r²SCAN gives Si dangling-bond defect of the N_2O≡Si type near the interface of Si4O5N2 on Si(001) (1.9 Å into the amorphous Si4O5N2 from interface 1, total charge 0, reaction: Si-H + H′2 → Si-H′ + HH′) (remark: one path at one site in one model; not checked against measurements) an energy of the initial state relative to the neutral passivated site alone and H2 in the gas of -0.03 eV, an energy of the transition state relative to the neutral passivated site alone and H2 in the gas of 2.71 eV and an energy of the final state relative to the neutral passivated site alone and H2 in the gas of -0.03 eV.